DFT results

PET-OMAD-S (machine-learned potential) gives NaLaRuH6 [F-43m] (+4.5% shear strain between [001] and [110]) a strain-induced change in total energy of 1.452 meV/atom and a shearing stress (τ) of 1.064 GPa.

PET-MAD-S 1.6 (machine-learned potential) gives Pb₂CdS₃ [No. 71] (+4.5% (001) biaxial strain, out-of-plane dimension fixed) a strain-induced change in total energy of 38.49 meV/atom and a mean biaxial stress (tension positive) of 5.052 GPa.

GGA-PBEsol gives Ba2AlNbO6 [Fm-3m] (+3% uniaxial strain along [111]) a strain-induced change in total energy of 10.31 meV/atom and a uniaxial tensile stress (negative in compression) of 8.697 GPa.

rVV10 gives Zr3SeS5 [R3] (+1% biaxial strain in the (0001) plane) a strain-induced change in total energy of 2.118 meV/atom and a mean biaxial stress (tension positive) of 1.414 GPa.

GGA-PBEsol predicts that BaB2GeO6 [R-3] (+1.5% uniaxial strain along [0001], other dimensions held) has a strain-induced change in total energy of 0.985 meV/atom and a uniaxial tensile stress (negative in compression) of 1.795 GPa.

TM gives PbTe (lead(II) telluride) [No. 194] (+2.4% (112̄0) biaxial strain, out-of-plane dimension fixed) a strain-induced change in total energy of 11.65 meV/atom and a mean biaxial stress (tension positive) of 2.180 GPa.

PET-MAD-S 1.6 (machine-learned potential) gives Hg₆ZnS₂Se₅ [No. 160] (+2.25% shear deformation between [0001] and [11̄00]) a strain-induced change in total energy of 0.575 meV/atom and a shearing stress (τ) of 0.294 GPa.

r²SCAN gives rock-salt calcia [No. 225] (+3.6% shear deformation between [110] and [001]) a strain-induced change in total energy of 4.424 meV/atom and a shearing stress (τ) of 2.858 GPa.

GGA-PBEsol predicts that Sb₂ScAlO₆ [No. 160] (+1.5% shear deformation between [11̄00] and [0001]) has a strain-induced change in total energy of 0.216 meV/atom and a shearing stress (τ) of 0.362 GPa.

MACE-MPA-0 (machine-learned potential) predicts that NiAs-type IrSn (ε_biax = +1.5% in the (112̄0) plane) has a strain-induced change in total energy of 5.533 meV/atom and a mean biaxial stress (tension positive) of 2.878 GPa.

r²SCAN predicts that Zr₂TiPt₃GeSi₂ [No. 44] (+2.25% shear deformation between [010] and [001]) has a strain-induced change in total energy of 2.422 meV/atom and a shearing stress (τ) of 1.866 GPa.

r²SCAN gives ordered Cd₀.₂₅Zn₀.₇₅Se₀.₅Te₀.₅ [No. 8] (ε_biax = +3.6% in the (001) plane) a strain-induced change in total energy of 16.07 meV/atom and a mean biaxial stress (tension positive) of 2.553 GPa.